| Compound | Symmetry | System | Method | Remark | Result |
|---|---|---|---|---|---|
| NbRu2Ni | P4/mmm | Ti incorporated on the Nb sublattice, 1 in every 8 substituted | HSE06 hybrid DFT | - | mean density of states in a window of roughly ±0.4 eV centred on E_F 0.587 states/eV per atom |
| Pd2AuBi4 | R-3m | neutral Pd vacancy defect, supercell of 28 atoms | r2SCAN+D3(BJ) | - | mean density of states in a window of roughly ±0.4 eV centred on E_F 0.415 states/eV per atom |
| Ir3Si | I4/mcm | Bi incorporated on the Si sublattice, 25% Bi doping | DFT (PBEsol) | doubtful: the average over energy may be far from the value at the Fermi level itself, and can even change the other way | mean density of states in a window of roughly ±0.4 eV centred on E_F 0.569 states/eV per atom |
| δ-HfN | - | Sb incorporated on the Hf sublattice, 1 in every 27 substituted | HSE06 hybrid DFT | - | mean density of states in a window of roughly ±0.4 eV centred on E_F 0.247 states/eV per atom |
| AlB2-type CrB2 | - | P incorporated on the B sublattice, 25% P doping | optB88-vdW | - | mean density of states in a window of roughly ±0.4 eV centred on E_F 0.621 states/eV per atom; degree of spin polarisation around E_F 7.50 %; total magnetic moment per cell 2.486 μ_B; maximum atom-resolved spin moment 1.481 μ_B |
| Ca2MnNi4As3 | P-4m2 | neutral H interstitial, 30-atom cell | DFT (PBEsol) | not the ground state | mean density of states in a window of roughly ±0.4 eV centred on E_F 0.650 states/eV per atom; degree of spin polarisation around E_F 4.79 %; total magnetic moment per cell 10.48 μ_B; maximum atom-resolved spin moment 3.330 μ_B |
| RuCo4Si5 | P4/mmm | Cu incorporated on the Co sublattice (next to 5 Co, 1 Ru and 8 Si), 1 in every 16 substituted | r2SCAN meta-GGA | - | mean density of states in a window of roughly ±0.4 eV centred on E_F 0.328 states/eV per atom; degree of spin polarisation around E_F -34.50 %; maximum atom-resolved spin moment 1.035 μ_B |
| La2Zn7Ga | P-4m2 | neutral Zn vacancy (site 2 of 5), 30-atom cell | DFT (PBEsol) | - | mean density of states in a window of roughly ±0.4 eV centred on E_F 0.604 states/eV per atom |
| CoAu2CuSn4 | P3m1 | - | DFT-LDA | - | mean density of states in a window of roughly ±0.4 eV centred on E_F 0.510 states/eV per atom |
| Ca2PtGe3 | P6/mmm | Ga incorporated on the Ge sublattice, 1 in every 12 substituted | EV93 | - | mean density of states in a window of roughly ±0.4 eV centred on E_F 0.311 states/eV per atom |
| Pd5Ag2Te | I4mm | I incorporated on the Te sublattice, 1 in every 4 substituted | r2SCAN+D3(BJ)-ATM+SOC | - | mean density of states in a window of roughly ±0.4 eV centred on E_F 0.450 states/eV per atom |
| Cu4Zn8Sn | C2/m | Hg substituting for Zn (14-fold site), 1 in 16 | DFT (PBEsol) | - | mean density of states in a window of roughly ±0.4 eV centred on E_F 0.292 states/eV per atom |